DFT results

| Compound | Symmetry | Case | Method | Remark | Result |
|---|---|---|---|---|---|
| hexagonal In2MnAlO6 | P-6m2, #187 | periodic 1/1 multilayer | DFT (PBEsol) | - | theoretical density 6.017 g cm⁻³; average distance from each atom to its closest neighbor 1.960 Å; a-axis lattice constant 3.315 Å; c 11.82 Å; mean Mn–neighbor distance (5 nearest neighbors) 1.921 Å; mean Al–neighbor distance (5 nearest neighbors) 1.900 Å |
| monoclinic Sc2In2AlGaN6 | Cm, #8 | periodic 1/1 multilayer | DFT (PBE) | - | mean Al–neighbor distance (4 nearest neighbors) 1.907 Å; mean Ga–neighbor distance (4 nearest neighbors) 1.984 Å |
| hexagonal Mn2CuCoSn2 | P-6m2, #187 | - | PET-OMat-S (machine-learned potential) | - | elastic stiffness coefficient c44 23.91 GPa; highest phonon frequency at q = 0 for the cell used in the calculation 228.3 1/cm; Poisson's ratio (Hill) 0.429 |
| trigonal lanthanum yttrium oxide (LaYO3) | P3m1, #156 | - | DFT (PBE) | - | volume 15 Å3/atom |
| InGaO2 | - | 2D sheet | r2SCAN+D3(BJ) | doubtful | conduction band minimum below the vacuum level 6.4 eV |
| tetragonal SnGeO4 | P-421m, #113 | - | WC | - | calculated band-gap energy 1.0 eV |
| trigonal LiAuB2C2 | P-3m1, #164 | - | r2SCAN+rVV10 | - | N(E) within ~0.4 eV of E_F 0.247 states/eV per atom |
| cubic MnCoAs | F-43m, #216 | - | DFT (PBE) | - | N(E) within ~0.4 eV of E_F 0.567 states/eV per atom; spin polarization near E_F 93.28 %; max. atomic spin moment m_s 3.009 μ_B |